Simulation summary

formula, space group, functional, result
AgC₂S₂O₆F₆, P1̄, r²SCAN+rVV10, elongation of the Wulff shape 1.41; equilibrium morphology flatness 1.97; surface area fraction of the dominant form on the equilibrium crystal shape 49 %; ⟨γ⟩_Wulff 0.14 J m⁻²; energy of formation of a 5 nm nanocrystal -1.366 eV per atom
FeNiSi, Pnma, r²SCAN, elongation of the Wulff shape 1.017; equilibrium morphology flatness 1.05; surface area fraction of the dominant form on the equilibrium crystal shape 30 %; ⟨γ⟩_Wulff 2.03 J m⁻²; energy of formation of a 5 nm nanocrystal -0.172 eV per atom; sphericity (Wulff construction) 0.95
BiInRb, P4/nmm, r²SCAN+rVV10, elongation of the Wulff shape 1; equilibrium morphology flatness 1.56; surface area fraction of the dominant form on the equilibrium crystal shape 38 %; ⟨γ⟩_Wulff 0.25 J m⁻²; energy of formation of a 5 nm nanocrystal -0.296 eV per atom; sphericity (Wulff construction) 0.88
Ta11Rh4, P42/mnm, r²SCAN, elongation of the Wulff shape 1; equilibrium morphology flatness 1.03; surface area fraction of the dominant form on the equilibrium crystal shape 23 %; ⟨γ⟩_Wulff 2.85 J m⁻²; energy of formation of a 5 nm nanocrystal 0.012 eV per atom; sphericity (Wulff construction) 0.98
Fe₁₃Ge₂, P1̄, r²SCAN, elongation of the Wulff shape 1.025; equilibrium morphology flatness 1.06; surface area fraction of the dominant form on the equilibrium crystal shape 14 %; ⟨γ⟩_Wulff 2.18 J m⁻²; energy of formation of a 5 nm nanocrystal 0.159 eV per atom; sphericity (Wulff construction) 0.96
GdPd2Ga, Pnma, r²SCAN, elongation of the Wulff shape 1.07; equilibrium morphology flatness 1.04; surface area fraction of the dominant form on the equilibrium crystal shape 21.3 %; ⟨γ⟩_Wulff 1.30 J m⁻²; energy of formation of a 5 nm nanocrystal -0.700 eV per atom; sphericity (Wulff construction) 0.97
Sn5Se6, C2/m, r²SCAN+rVV10, elongation of the Wulff shape 1.01; equilibrium morphology flatness 1.051; surface area fraction of the dominant form on the equilibrium crystal shape 26 %; ⟨γ⟩_Wulff 0.33 J m⁻²; energy of formation of a 5 nm nanocrystal -0.352 eV per atom; sphericity (Wulff construction) 0.95
CsAsBr₄, C2/m, r²SCAN+rVV10, elongation of the Wulff shape 1.23; equilibrium morphology flatness 1.33; surface area fraction of the dominant form on the equilibrium crystal shape 37 %; ⟨γ⟩_Wulff 0.14 J m⁻²; energy of formation of a 5 nm nanocrystal -0.983 eV per atom; sphericity (Wulff construction) 0.87
OsTiGe, Ima2, r²SCAN, elongation of the Wulff shape 1.01; equilibrium morphology flatness 1.11; surface area fraction of the dominant form on the equilibrium crystal shape 38.3 %; ⟨γ⟩_Wulff 2.00 J m⁻²; energy of formation of a 5 nm nanocrystal -0.338 eV per atom; sphericity (Wulff construction) 0.94
PbSc₃O, Pm3̄m, r²SCAN+rVV10, elongation of the Wulff shape 1; equilibrium morphology flatness 1; surface area fraction of the dominant form on the equilibrium crystal shape 50 %; ⟨γ⟩_Wulff 1.072 J m⁻²; energy of formation of a 5 nm nanocrystal -1.387 eV per atom; sphericity (Wulff construction) 0.95
Ni₅Mn₃, Cmmm, r²SCAN, elongation of the Wulff shape 1.003; equilibrium morphology flatness 1.03; ⟨γ⟩_Wulff 2.28 J m⁻²; energy of formation of a 5 nm nanocrystal -0.013 eV per atom; sphericity (Wulff construction) 0.95
Nb₄O₅, P4₂/nmc, r²SCAN+rVV10, elongation of the Wulff shape 1.06; equilibrium morphology flatness 1; ⟨γ⟩_Wulff 1.849 J m⁻²; energy of formation of a 5 nm nanocrystal -2.282 eV per atom; sphericity (Wulff construction) 0.91
Ir₃OsLu₂, P6₃/mmc, r²SCAN+rVV10, elongation of the Wulff shape 1; equilibrium morphology flatness 1.022; surface area fraction of the dominant form on the equilibrium crystal shape 40 %; ⟨γ⟩_Wulff 2.63 J m⁻²; energy of formation of a 5 nm nanocrystal -0.426 eV per atom; sphericity (Wulff construction) 0.98
CoSbS, P213, r²SCAN+rVV10, elongation of the Wulff shape 1; equilibrium morphology flatness 1; ⟨γ⟩_Wulff 1.261 J m⁻²; energy of formation of a 5 nm nanocrystal -0.220 eV per atom
Sn₂GaSb, I4̄2d, r²SCAN+rVV10, elongation of the Wulff shape 1; equilibrium morphology flatness 1.017; ⟨γ⟩_Wulff 0.65 J m⁻²; energy of formation of a 5 nm nanocrystal 0.145 eV per atom; sphericity (Wulff construction) 0.94
CaNi2Zn3, P6/mmm, r²SCAN+rVV10, elongation of the Wulff shape 1.09; equilibrium morphology flatness 1; surface area fraction of the dominant form on the equilibrium crystal shape 31 %; ⟨γ⟩_Wulff 1.55 J m⁻²; energy of formation of a 5 nm nanocrystal -0.119 eV per atom; sphericity (Wulff construction) 0.97
Ga₆Fe₆Zr, Immm, r²SCAN, elongation of the Wulff shape 1.01; equilibrium morphology flatness 1.02; surface area fraction of the dominant form on the equilibrium crystal shape 21 %; ⟨γ⟩_Wulff 1.86 J m⁻²; energy of formation of a 5 nm nanocrystal -0.070 eV per atom; sphericity (Wulff construction) 0.96
VSiO₃, C2/c, r²SCAN+U, elongation of the Wulff shape 1.377; equilibrium morphology flatness 1.09; surface area fraction of the dominant form on the equilibrium crystal shape 35 %; ⟨γ⟩_Wulff 1.39 J m⁻²; energy of formation of a 5 nm nanocrystal -2.620 eV per atom
Fe₂Sr₃O₇, I4/mmm, r²SCAN, elongation of the Wulff shape 1; equilibrium morphology flatness 1.53; surface area fraction of the dominant form on the equilibrium crystal shape 44 %; ⟨γ⟩_Wulff 0.906 J m⁻²; energy of formation of a 5 nm nanocrystal -2.331 eV per atom; sphericity (Wulff construction) 0.85
Cu₅CoSc₆, Immm, r²SCAN+rVV10, elongation of the Wulff shape 1; equilibrium morphology flatness 1.017; ⟨γ⟩_Wulff 1.65 J m⁻²; energy of formation of a 5 nm nanocrystal -0.044 eV per atom; sphericity (Wulff construction) 0.95
Zn₇CdSe₈, F4̄3m, r²SCAN+rVV10, elongation of the Wulff shape 1; equilibrium morphology flatness 1; surface area fraction of the dominant form on the equilibrium crystal shape 97 %; ⟨γ⟩_Wulff 0.54 J m⁻²; energy of formation of a 5 nm nanocrystal -0.703 eV per atom; sphericity (Wulff construction) 0.914
MoZrSi, Pnma, r²SCAN, elongation of the Wulff shape 1.01; equilibrium morphology flatness 1.034; surface area fraction of the dominant form on the equilibrium crystal shape 31 %; ⟨γ⟩_Wulff 2.37 J m⁻²; energy of formation of a 5 nm nanocrystal -0.446 eV per atom; sphericity (Wulff construction) 0.95
Pa2Ir6B, Fm-3m, r²SCAN+rVV10, elongation of the Wulff shape 1; equilibrium morphology flatness 1; surface area fraction of the dominant form on the equilibrium crystal shape 49 %; ⟨γ⟩_Wulff 2.507 J m⁻²; energy of formation of a 5 nm nanocrystal -0.531 eV per atom; sphericity (Wulff construction) 0.97
Zr₂Sb, I4/mmm, r²SCAN, elongation of the Wulff shape 1; equilibrium morphology flatness 1; surface area fraction of the dominant form on the equilibrium crystal shape 60.2 %; ⟨γ⟩_Wulff 1.33 J m⁻²; energy of formation of a 5 nm nanocrystal -0.498 eV per atom; sphericity (Wulff construction) 0.92